formula	space group	theory	volume [Å³/atom]
Co2AgCuAl6	P3m1	PET-MAD-S 1.6 (machine-learned potential)	14.6